(10-10) CaCu5-type NdPt5 surface, terminated by half a plane of NdPt over Pt by DFT (r2SCAN) => surface energy per unit area 1.85 J/m²
Er-Pt-Bi compound ErPtBi (F-43m), (110) face, terminated by ErPtBi over ErPtBi by DFT (r2SCAN) => surface energy per unit area 1.14 J/m²
(110) Cu2C3S3 surface (P-1), terminated by half a plane of Cu over S by DFT (r2SCAN) => surface energy per unit area 0.23 J/m²
hafnium aluminum nitride (Hf2AlN) (R-3m), (10-11) face, terminated by half a plane of Al over Hf by DFT (r2SCAN) => surface energy per unit area 1.97 J/m²
Zr-Al compound Zr3Al (Pm-3m), (110) face, terminated by half a plane of ZrAl over 2 Zr by DFT (r2SCAN) => surface energy per unit area 1.97 J/m²
barium tin antimonide (BaSnSb2) (I4/mcm), (110) face, terminated by half a plane of Ba over Sb by r2SCAN+rVV10 => surface energy per unit area 0.60 J/m²
(110) inverse spinel nickel gallate surface (P4122), terminated by half a plane of Ga over NiGaO4 by r2SCAN+U => surface energy per unit area 1.63 J/m²
gold tin antimonide (Au3SnSb2) (I4/mmm), (110) face, terminated by Au3SnSb2 over Au3SnSb2 by DFT (r2SCAN) => surface energy per unit area 0.48 J/m²
mercury zinc sulfide (HgZn3S4) (Pmn21), (110) face, terminated by S over Zn and S by DFT (r2SCAN) => surface energy per unit area 0.46 J/m²
silver nickel chromium selenide (Ag2NiCr3Se8) (R-3m), (10-11) face, terminated by half a plane of Cr over Ag by DFT (r2SCAN) => surface energy per unit area 0.68 J/m²
Mg-Pd compound Mg6Pd (Cmcm), (111) face, terminated by Mg over Mg and Mg by DFT (r2SCAN) => surface energy per unit area 0.87 J/m²
(010) ε-Cu3Sn surface (Cmcm), terminated by Sn over Cu, 2 Cu, 2 Cu, Cu, Sn, Sn, Cu, 2 Cu, 2 Cu and Cu by DFT (r2SCAN) => surface energy per unit area 0.90 J/m²
(110) kappa-aluminum oxide surface, terminated by AlO (out of Al5O8) over Al4O7 (out of Al5O8) and Al6O8 by DFT (r2SCAN) => surface energy per unit area 1.99 J/m²; vs experimental value: Al2O3 (phase not stated): mean surface energy 0.905 J/m² (polycrystal)
Ta-Nb-W-Mo compound Ta2NbW3Mo6 (Immm), (011) face, terminated by half a plane of Nb over Mo by DFT (r2SCAN) => surface energy per unit area 3.51 J/m²
BiCd2O2(AsO4) (Cmc21), (130) face, terminated by CdO over O by DFT (r2SCAN) => surface energy per unit area 0.55 J/m²
(111) TeSe2 surface (C2/m), terminated by half a plane of TeSe2 over TeSe2 by r2SCAN+rVV10 => surface energy per unit area 0.27 J/m²
Ba-La-Rh compound BaLaRh4 (F-43m), (100) face, terminated by half a plane of La over 2 Rh by DFT (r2SCAN) => surface energy per unit area 1.17 J/m²
(112) D022 tantalum trialuminide surface, terminated by TaAl3 over TaAl3 by DFT (r2SCAN) => surface energy per unit area 1.80 J/m²
uranium palladium germanide (UPdGe) (Pnma), (100) face, terminated by U over PdGe by DFT (r2SCAN) => surface energy per unit area 1.45 J/m²
MgB2O4 (magnesium metaborate) (C2/c), (110) face, terminated by O over B by DFT (r2SCAN) => surface energy per unit area 0.70 J/m²
barium gallium oxide (Ba4GaO) (P21/m), (001) face, terminated by BaO over Ba by DFT (r2SCAN) => surface energy per unit area 0.37 J/m²
Nb4CrSi3 (I4/mcm), (101) surface, ending in Nb over Si by DFT (r2SCAN) => surface energy per unit area 2.33 J/m²
CsErSiS4 (P212121), (011) surface, ending in S (out of 3 S) over half a plane of Er, S, Si, 2 S (out of 3 S) and Cs by r2SCAN+rVV10 => surface energy per unit area 0.37 J/m²
(001) β-AgCuPO4 surface, terminated by Cu over 2 O by DFT (r2SCAN) => surface energy per unit area 0.64 J/m²